Simulation summary

Fe3RhAs4 (space group Pm) by DFT (r2SCAN) => log moment slope with log volume 2.56, hydrostatic bulk modulus 90.7 GPa
La3TiIn12 (space group No. 123) by DFT (r2SCAN) => log moment slope with log volume 2.30, hydrostatic bulk modulus 56.5 GPa
FePt3Cu2 (space group No. 65) by DFT (r2SCAN) => log moment slope with log volume 0.37, hydrostatic bulk modulus 214 GPa
Co2MnSi (space group No. 123) by DFT (r2SCAN) => log moment slope with log volume 0.31, hydrostatic bulk modulus 231 GPa
Sc2MnZn (space group No. 123) by DFT (r2SCAN) => log moment slope with log volume 0.57, hydrostatic bulk modulus 69.7 GPa
Ni7Pd (space group No. 225) by DFT (r2SCAN) => log moment slope with log volume 0.55, hydrostatic bulk modulus 195 GPa
Y8PdCu2 (space group C2/m) by DFT (r2SCAN) => log moment slope with log volume 3.88, hydrostatic bulk modulus 52.7 GPa
Ag6(AsF6)F6 (space group No. 148) by DFT (r2SCAN) => log moment slope with log volume -0.03, hydrostatic bulk modulus 43.7 GPa
Ti2InSb3 (space group No. 115) by DFT (r2SCAN) => log moment slope with log volume 4.51, hydrostatic bulk modulus 86.5 GPa
TiCoNiIr (space group No. 47) by DFT (r2SCAN) => log moment slope with log volume 1.48, hydrostatic bulk modulus 223 GPa
La2CoNi3Ge4 (space group No. 115) by DFT (r2SCAN) => log moment slope with log volume 1.22, hydrostatic bulk modulus 116 GPa
Eu3Ga4Ge6 (space group No. 12) by DFT (r2SCAN) => log moment slope with log volume 0.01, hydrostatic bulk modulus 59.9 GPa
Y3AlN (space group No. 63) by DFT (r2SCAN) => log moment slope with log volume -0.32, hydrostatic bulk modulus 82.2 GPa
ZrCo2RuB (space group P4/mmm) by DFT (r2SCAN) => log moment slope with log volume 3.30, hydrostatic bulk modulus 206 GPa
FeRh2Pt5 (space group No. 69) by DFT (r2SCAN) => log moment slope with log volume 1.97, hydrostatic bulk modulus 243 GPa
CoPt2 (space group No. 62) by DFT (r2SCAN) => log moment slope with log volume 0.38, hydrostatic bulk modulus 241 GPa